Simulation summary

RPBE//r²SCAN+rVV10 gives the etch step HF(g) → F (on 1 Hf) + H (on 1 O) (HF splitting its H-F bond, starting over Hf and O) on hydroxylated monoclinic HfO2(001), with 7.6 bridging OH per nm² (1.06 nm² cell) (remark: not checked against measurements) a reaction energy from the separated reactants to the product of -0.93 eV.